Relaxed structures from a DFT study of Fe on Ga's site at the Ga core of the perfect 60° dislocation in GaAs (F-43m)

They can include metastable forms and reference structures, such as a clean host or a free molecule. Learned potentials proposed many of the starting structures, and made any amorphous part.

The defect in the dipole's cell (As288FeGa287, net moment 5 μB), relaxed in r2SCAN:
576
Lattice="18.9511 -19.7375 -0.8986 22.6495 19.7375 0.508 0 0 16.0337" pbc="T T T"
As 24.82 -0.428 -0.215
As 23.018 -3.705 0.016
Ga 18.337 -2.88 0
Ga 25.324 -2.866 0.02
Ga 23.182 -6.169 0.143
As 16.101 -3.755 0.087
As 20.647 -16.86 0.209
Ga 23.027 -16.025 0.207
As 23.191 -13.558 0.236
As 25.608 -10.273 0.232
Ga 20.929 -9.451 0.223
As 20.876 -6.99 0.164
As 27.959 -6.918 0.209
Ga 16.267 -6.195 0.224
As 30.336 -3.43 0.194
Ga 16.123 -16.035 0.266
As 16.276 -13.581 0.325
Ga 25.555 -12.765 0.253
Ga 18.581 -12.74 0.265
As 18.625 -10.285 0.267
Ga 27.954 -9.438 0.273
Ga 30.3 -5.988 0.275
Ga 14.067 -9.483 0.385
As 14.011 -7.06 0.39
Ga 11.645 -3.019 0.418
As 11.138 -0.644 0.391
As 11.782 -10.293 0.509
Ga 32.874 -2.735 0.494
Ga 9.474 -6.371 0.621
As 7.162 -7.052 0.724
As 9.471 -3.989 0.746
As 40.427 -0.436 0.663
As 33.497 -0.313 0.729
Ga 35.91 0.447 0.69
As 36.459 2.87 0.832
Ga 5.171 -2.858 0.876
Ga 1.199 0.442 1.047
Ga 32.108 3.965 0.982
Ga 34.437 7.038 0.955
As 5.711 -0.441 1.073
Ga 8.138 0.33 1.068
As 8.824 2.743 1.139
As 29.858 3.082 1.119
As 32.12 6.354 1.052
Ga 27.566 7.068 1.226
Ga 29.813 10.278 1.16
Ga 11.358 3.45 1.267
As 11.316 6.003 1.252
Ga 13.652 6.924 1.329
As 13.657 9.446 1.278
As 27.523 9.49 1.255
Ga 25.332 13.587 1.339
Ga 25.436 3.742 1.419
As 18.405 6.153 1.41
As 25.314 6.187 1.356
Ga 20.711 6.983 1.406
As 20.669 9.444 1.378
Ga 16.002 10.273 1.35
Ga 22.974 10.281 1.351
As 23.027 12.738 1.38
As 16.063 12.761 1.355
Ga 18.424 13.558 1.397
As 25.503 16.039 1.419
As 14.446 -0.544 1.549
As 16.254 2.835 1.465
As 23.203 2.86 1.514
Ga 18.556 3.687 1.495
As 18.621 16.022 1.458
Ga 20.996 16.864 1.465
Ga 16.675 0.386 1.671
Ga 23.615 0.422 1.743
As 21.36 -0.441 1.757
As 28.275 -0.351 1.791
As 19.52 -3.717 2.027
Ga 21.795 -2.881 1.99
As 26.606 -3.653 2.069
Ga 14.933 -2.93 2.074
Ga 28.951 -2.766 2.129
Ga 30.271 0.908 2.109
Ga 19.538 -16.022 2.221
Ga 22.041 -12.733 2.241
As 22.094 -10.267 2.229
Ga 24.424 -9.452 2.226
As 17.421 -7.014 2.228
As 24.39 -6.975 2.164
Ga 19.699 -6.171 2.16
Ga 26.717 -6.134 2.189
As 17.201 -16.883 2.256
As 19.711 -13.564 2.262
Ga 15.181 -12.729 2.342
As 29.119 -10.317 2.296
Ga 17.484 -9.46 2.275
As 31.476 -6.884 2.31
As 15.199 -10.295 2.373
Ga 12.871 -6.266 2.412
As 12.75 -3.853 2.4
Ga 10.638 -9.523 2.537
Ga 33.853 -6.12 2.455
As 34.014 -3.635 2.504
As 10.614 -7.125 2.597
Ga 36.451 -2.861 2.568
As 36.969 -0.43 2.683
Ga 39.353 0.422 2.675
Ga 6.074 -6.209 2.753
Ga 8.461 -3.097 2.793
Ga 32.586 0.731 2.784
As 6.158 -3.778 2.855
Ga 35.454 3.794 2.851
As 35.538 6.213 2.939
As 2.272 -0.416 3.045
As 33.157 3.093 2.961
As 9.048 -0.729 3.097
Ga 4.651 0.436 3.075
As 5.207 2.863 3.107
Ga 7.655 3.62 3.138
Ga 30.994 7.113 3.083
As 30.964 9.514 3.142
Ga 28.751 3.896 3.166
As 7.761 6.113 3.163
As 28.717 6.305 3.217
Ga 10.14 6.891 3.236
As 12.669 2.705 3.311
As 24.112 9.457 3.348
Ga 12.488 10.321 3.261
Ga 26.394 10.303 3.276
As 26.426 12.739 3.326
Ga 13.147 0.234 3.431
As 26.589 2.91 3.43
Ga 14.989 3.636 3.426
As 14.879 6.123 3.357
As 21.882 6.161 3.416
Ga 17.206 6.967 3.401
Ga 24.16 7.008 3.362
As 17.179 9.445 3.363
Ga 19.509 10.264 3.382
As 19.571 12.73 3.398
Ga 21.901 13.565 3.394
Ga 24.433 16.888 3.439
As 19.763 2.858 3.527
Ga 22.036 3.705 3.501
As 22.097 16.023 3.459
As 17.898 -0.446 3.724
Ga 20.157 0.411 3.72
Ga 27.039 0.496 3.74
As 24.819 -0.434 3.79
As 23.015 -3.709 4.024
Ga 18.336 -2.88 4.009
Ga 25.32 -2.87 4.029
As 16.101 -3.754 4.096
As 20.647 -16.861 4.217
Ga 23.027 -16.026 4.215
As 23.191 -13.558 4.244
As 25.608 -10.274 4.241
Ga 20.928 -9.453 4.231
As 20.874 -6.992 4.173
As 27.959 -6.919 4.218
Ga 16.268 -6.195 4.232
Ga 23.181 -6.172 4.152
As 30.337 -3.433 4.204
Ga 16.12 -16.035 4.271
As 16.275 -13.581 4.332
Ga 25.555 -12.765 4.261
Ga 18.58 -12.741 4.273
As 18.624 -10.285 4.275
Ga 27.954 -9.439 4.281
Ga 30.3 -5.99 4.284
Ga 14.07 -9.48 4.393
As 14.012 -7.059 4.398
Ga 11.645 -3.019 4.426
As 11.138 -0.645 4.396
As 11.785 -10.289 4.518
Ga 32.877 -2.739 4.503
Ga 9.475 -6.371 4.629
As 7.162 -7.051 4.732
As 40.428 -0.436 4.67
As 33.507 -0.318 4.747
Ga 35.917 0.446 4.701
As 9.471 -3.989 4.754
As 36.454 2.87 4.836
Ga 5.17 -2.858 4.884
Ga 32.135 3.971 5.007
Ga 34.444 7.043 4.966
As 5.709 -0.441 5.082
Ga 8.135 0.33 5.078
Ga 1.2 0.441 5.055
As 8.823 2.743 5.148
As 29.903 3.103 5.146
As 32.131 6.358 5.064
Ga 27.562 7.071 5.243
Ga 29.814 10.279 5.17
Ga 11.358 3.45 5.276
As 11.316 6.003 5.261
Ga 13.652 6.924 5.338
As 13.657 9.446 5.286
As 27.523 9.491 5.262
Ga 25.332 13.587 5.347
Ga 25.441 3.744 5.429
As 18.405 6.153 5.42
As 25.313 6.188 5.363
Ga 20.711 6.983 5.415
As 20.669 9.445 5.386
Ga 16.002 10.272 5.359
Ga 22.973 10.282 5.361
As 23.027 12.738 5.389
As 16.063 12.761 5.363
Ga 18.424 13.557 5.406
As 25.503 16.039 5.428
As 16.252 2.835 5.475
As 23.208 2.86 5.52
Ga 18.554 3.687 5.506
As 18.621 16.022 5.465
Ga 20.996 16.864 5.473
As 14.446 -0.544 5.558
Ga 16.674 0.386 5.68
As 21.363 -0.441 5.765
As 28.272 -0.356 5.797
Ga 23.618 0.421 5.751
As 19.52 -3.717 6.035
Ga 21.795 -2.881 5.998
As 26.605 -3.656 6.077
Ga 14.933 -2.93 6.082
Ga 28.949 -2.769 6.137
Ga 30.27 0.902 6.085
Ga 19.538 -16.022 6.228
Ga 22.041 -12.734 6.249
As 22.094 -10.268 6.238
Ga 24.424 -9.453 6.235
As 17.422 -7.014 6.237
As 24.389 -6.976 6.172
Ga 19.699 -6.171 6.169
Ga 26.716 -6.136 6.198
As 17.2 -16.882 6.262
As 19.711 -13.564 6.27
As 29.119 -10.317 6.305
Ga 17.485 -9.459 6.284
As 31.476 -6.885 6.32
Ga 15.183 -12.729 6.352
As 15.2 -10.295 6.382
Ga 12.871 -6.265 6.42
As 12.75 -3.852 6.409
Ga 10.64 -9.521 6.545
Ga 33.854 -6.121 6.463
As 34.015 -3.637 6.513
As 10.614 -7.123 6.606
Ga 36.452 -2.862 6.576
As 36.975 -0.432 6.692
Ga 39.356 0.421 6.684
Ga 6.075 -6.208 6.761
Ga 8.461 -3.096 6.801
Ga 32.575 0.731 6.793
As 6.159 -3.777 6.863
Ga 35.465 3.791 6.865
As 35.541 6.212 6.948
As 33.174 3.087 6.977
As 9.05 -0.728 7.104
As 2.271 -0.416 7.054
Ga 4.65 0.436 7.085
As 5.206 2.863 7.115
Ga 7.654 3.62 7.147
Ga 30.997 7.116 7.092
Ga 28.758 3.904 7.164
As 7.761 6.113 7.171
As 28.719 6.31 7.231
Ga 10.14 6.89 7.244
As 30.965 9.517 7.151
As 12.669 2.705 7.32
Ga 12.487 10.32 7.27
Ga 26.394 10.304 7.283
As 26.426 12.74 7.334
Ga 13.146 0.234 7.44
As 26.597 2.914 7.438
Ga 14.989 3.637 7.436
As 14.879 6.123 7.366
As 21.883 6.161 7.424
Ga 17.207 6.967 7.41
Ga 24.162 7.008 7.372
As 17.179 9.445 7.372
As 24.113 9.456 7.357
Ga 19.509 10.264 7.391
As 19.571 12.73 7.407
Ga 21.901 13.565 7.403
Ga 24.433 16.888 7.448
As 19.766 2.858 7.535
Ga 22.039 3.705 7.509
As 22.097 16.023 7.468
As 17.899 -0.446 7.732
Ga 20.159 0.411 7.728
As 24.824 -0.432 7.799
Ga 27.044 0.499 7.75
As 23.016 -3.708 8.033
Ga 18.337 -2.88 8.018
Ga 25.322 -2.869 8.037
As 16.101 -3.754 8.104
As 20.645 -16.86 8.225
Ga 23.026 -16.026 8.223
As 25.608 -10.274 8.249
Ga 20.929 -9.452 8.24
As 20.875 -6.991 8.181
As 27.958 -6.919 8.227
Ga 16.269 -6.194 8.241
Ga 23.181 -6.171 8.16
As 30.337 -3.432 8.212
Ga 16.128 -16.035 8.281
As 16.278 -13.581 8.341
As 23.19 -13.558 8.253
Ga 25.555 -12.765 8.27
Ga 18.582 -12.74 8.282
As 18.625 -10.285 8.283
Ga 27.954 -9.439 8.29
Ga 30.3 -5.989 8.293
Ga 14.071 -9.48 8.402
As 14.013 -7.058 8.407
Ga 11.645 -3.018 8.435
As 11.137 -0.644 8.407
As 11.787 -10.288 8.526
Ga 32.878 -2.738 8.511
Ga 9.475 -6.37 8.637
As 7.162 -7.05 8.741
As 40.427 -0.436 8.68
Ga 35.918 0.444 8.708
As 9.471 -3.988 8.763
As 33.509 -0.318 8.751
As 36.466 2.868 8.847
Ga 5.17 -2.858 8.893
Ga 32.141 3.972 9.013
Ga 34.446 7.044 8.974
As 5.71 -0.441 9.09
Ga 8.136 0.33 9.085
Ga 1.199 0.442 9.065
As 29.908 3.105 9.141
As 32.133 6.36 9.072
As 8.823 2.743 9.157
Ga 29.815 10.28 9.179
Ga 11.358 3.45 9.284
As 11.316 6.003 9.27
Ga 13.652 6.924 9.347
Ga 27.563 7.076 9.254
As 13.657 9.447 9.295
As 27.523 9.495 9.271
Ga 25.447 3.744 9.438
As 18.407 6.153 9.428
As 25.315 6.189 9.373
Ga 20.713 6.983 9.425
As 20.67 9.444 9.395
Ga 16.002 10.273 9.368
Ga 22.974 10.282 9.369
As 23.027 12.738 9.397
As 16.063 12.761 9.373
Ga 18.424 13.558 9.415
Ga 25.332 13.586 9.357
As 25.503 16.039 9.436
As 16.256 2.836 9.484
As 23.213 2.861 9.529
Ga 18.559 3.687 9.516
As 18.621 16.022 9.475
Ga 20.996 16.865 9.482
As 14.447 -0.543 9.566
Ga 16.676 0.386 9.689
As 21.365 -0.44 9.773
As 28.276 -0.35 9.809
Ga 23.621 0.422 9.759
As 19.521 -3.716 10.044
Ga 21.796 -2.88 10.007
As 26.606 -3.653 10.085
Ga 14.934 -2.929 10.091
Ga 28.95 -2.764 10.145
Ga 30.27 0.913 10.107
Ga 19.539 -16.022 10.238
As 22.094 -10.268 10.247
Ga 24.424 -9.452 10.243
As 17.422 -7.013 10.245
As 24.39 -6.975 10.181
Ga 19.7 -6.17 10.177
Ga 26.717 -6.134 10.206
As 17.202 -16.882 10.274
As 19.711 -13.564 10.279
Ga 22.041 -12.733 10.258
As 29.118 -10.316 10.313
Ga 17.485 -9.459 10.293
As 31.475 -6.883 10.328
Ga 15.184 -12.728 10.361
As 15.201 -10.294 10.391
Ga 12.872 -6.264 10.429
As 12.751 -3.852 10.417
Ga 33.853 -6.12 10.472
As 34.014 -3.635 10.523
Ga 10.64 -9.52 10.553
As 10.615 -7.123 10.614
Ga 36.451 -2.861 10.586
As 36.97 -0.43 10.704
Ga 39.353 0.422 10.694
Ga 6.074 -6.208 10.77
Ga 8.461 -3.096 10.809
Ga 32.578 0.729 10.797
As 6.158 -3.777 10.872
Ga 35.474 3.792 10.872
As 33.185 3.084 10.978
As 35.542 6.214 10.957
As 9.048 -0.729 11.113
As 2.271 -0.416 11.063
Ga 4.65 0.436 11.093
As 5.205 2.863 11.124
Ga 30.998 7.115 11.101
Ga 7.654 3.62 11.155
Ga 28.764 3.905 11.153
As 7.76 6.113 11.18
As 28.719 6.312 11.24
As 30.966 9.517 11.16
As 12.669 2.705 11.327
Ga 10.139 6.891 11.253
Ga 12.487 10.322 11.278
Ga 26.396 10.302 11.294
As 26.427 12.738 11.345
Ga 13.147 0.234 11.448
As 26.604 2.916 11.448
Ga 14.989 3.637 11.444
As 14.879 6.123 11.374
As 21.886 6.161 11.434
Ga 17.207 6.967 11.418
Ga 24.165 7.008 11.383
As 17.18 9.445 11.381
As 24.113 9.457 11.365
Ga 19.509 10.264 11.399
As 19.571 12.73 11.416
Ga 21.901 13.565 11.411
As 19.775 2.86 11.547
Ga 22.052 3.705 11.523
As 22.097 16.023 11.476
Ga 24.433 16.888 11.456
As 17.901 -0.444 11.741
Ga 20.161 0.412 11.736
As 24.824 -0.43 11.808
Ga 27.044 0.501 11.761
As 23.017 -3.706 12.041
Ga 18.337 -2.879 12.026
Ga 25.322 -2.866 12.045
As 16.102 -3.753 12.113
As 20.647 -16.86 12.235
Ga 23.027 -16.026 12.232
Ga 20.929 -9.452 12.249
As 20.875 -6.991 12.19
As 27.958 -6.917 12.235
Ga 16.269 -6.194 12.249
Ga 23.182 -6.17 12.169
As 30.337 -3.429 12.22
Ga 16.124 -16.035 12.292
As 23.191 -13.558 12.262
Ga 25.555 -12.765 12.278
Ga 18.581 -12.74 12.291
As 18.625 -10.285 12.292
As 25.608 -10.273 12.258
Ga 27.954 -9.438 12.298
Ga 30.299 -5.987 12.302
As 16.277 -13.581 12.351
Ga 14.071 -9.48 12.41
As 14.013 -7.058 12.415
Ga 11.645 -3.019 12.442
As 11.138 -0.644 12.411
As 11.786 -10.288 12.534
Ga 32.876 -2.734 12.52
Ga 9.475 -6.37 12.646
As 7.162 -7.049 12.749
As 40.427 -0.436 12.689
Ga 35.909 0.445 12.719
As 9.472 -3.988 12.771
As 33.498 -0.313 12.764
Ga 5.17 -2.858 12.901
As 36.461 2.868 12.86
Ga 32.151 3.966 13.008
Ga 34.443 7.044 12.982
As 5.709 -0.441 13.099
Ga 8.135 0.329 13.095
Ga 1.199 0.441 13.073
As 29.903 3.136 13.149
As 32.13 6.356 13.082
As 8.823 2.743 13.165
Ga 29.815 10.281 13.186
Ga 11.358 3.45 13.292
As 11.316 6.003 13.278
Ga 27.574 7.068 13.275
As 13.657 9.447 13.303
As 27.527 9.491 13.282
As 18.406 6.153 13.436
As 25.32 6.193 13.382
Ga 13.651 6.924 13.354
Ga 20.712 6.983 13.432
As 20.669 9.444 13.403
Ga 16.002 10.273 13.376
Ga 22.974 10.281 13.378
As 23.027 12.738 13.406
As 16.063 12.761 13.381
Ga 18.424 13.558 13.423
Ga 25.332 13.587 13.365
As 25.503 16.039 13.445
As 16.254 2.834 13.491
As 23.236 2.866 13.544
Ga 18.556 3.687 13.521
Ga 25.481 3.751 13.463
As 18.62 16.022 13.483
Ga 20.996 16.864 13.491
As 14.446 -0.544 13.574
Ga 16.675 0.385 13.696
As 21.367 -0.436 13.782
As 28.27 -0.34 13.823
Ga 23.623 0.426 13.769
Ga 21.797 -2.878 14.015
As 19.522 -3.715 14.052
As 26.608 -3.649 14.094
Ga 14.933 -2.93 14.099
Ga 30.247 0.955 14.118
Ga 19.539 -16.022 14.247
As 24.391 -6.973 14.189
Ga 19.7 -6.169 14.186
Ga 26.718 -6.13 14.215
Ga 28.951 -2.753 14.152
As 17.201 -16.883 14.283
As 19.711 -13.564 14.287
Ga 22.042 -12.733 14.266
As 22.095 -10.267 14.255
As 29.119 -10.317 14.321
Ga 17.485 -9.459 14.301
Ga 24.425 -9.45 14.252
As 17.422 -7.013 14.254
As 31.476 -6.884 14.336
Ga 15.182 -12.728 14.369
As 15.2 -10.294 14.399
Ga 12.87 -6.266 14.437
As 12.75 -3.853 14.426
Ga 33.853 -6.12 14.48
As 34.013 -3.634 14.531
Ga 10.639 -9.524 14.561
As 10.613 -7.125 14.622
Ga 36.45 -2.861 14.594
As 36.97 -0.431 14.71
Ga 39.353 0.422 14.702
Ga 6.074 -6.209 14.778
Ga 8.461 -3.096 14.818
Ga 32.556 0.739 14.804
As 6.159 -3.777 14.88
Ga 35.462 3.793 14.882
As 33.17 3.089 14.992
As 35.54 6.214 14.965
As 9.051 -0.729 15.12
As 2.272 -0.416 15.071
Ga 4.651 0.436 15.102
As 5.206 2.863 15.132
Ga 30.979 7.111 15.106
Ga 7.654 3.62 15.164
Fe 28.817 3.87 15.165
As 7.761 6.113 15.188
As 30.963 9.515 15.167
As 12.668 2.705 15.335
As 28.717 6.256 15.253
Ga 10.14 6.891 15.261
Ga 12.487 10.321 15.286
Ga 26.396 10.303 15.301
As 14.879 6.123 15.382
As 21.884 6.161 15.441
Ga 17.206 6.967 15.426
Ga 24.163 7.007 15.389
As 17.179 9.445 15.389
As 24.113 9.456 15.374
Ga 19.509 10.264 15.407
As 19.571 12.73 15.424
As 26.426 12.739 15.352
Ga 21.901 13.565 15.42
Ga 13.145 0.233 15.456
As 19.769 2.858 15.55
As 26.645 2.939 15.485
Ga 14.989 3.636 15.451
Ga 22.043 3.705 15.523
As 22.097 16.023 15.485
Ga 24.433 16.888 15.465
As 17.899 -0.446 15.748
Ga 20.159 0.411 15.743
Ga 27.038 0.51 15.77
